Computed values

Q: What does HSE06 give for Nb on Al's site in zinc-blende AlAs (F-43m)?
A: The Nb–As nearest-neighbour bond length for charge +2 is 2.48 angstrom, the off-center displacement of Nb (charge state +2) is 0.10 angstrom, the Nb–As nearest-neighbour bond length for charge +1 is 2.52 angstrom, the off-center displacement of Nb (charge state +1) is 0.09 angstrom, the Nb–As nearest-neighbour bond length for charge 0 is 2.54 angstrom and the off-center displacement of Nb (charge state 0) is 0.06 angstrom.